trigonal WTi4Si3 in P-31m, non-spin-polarized / PBE / volume per atom 15.3 A^3/atom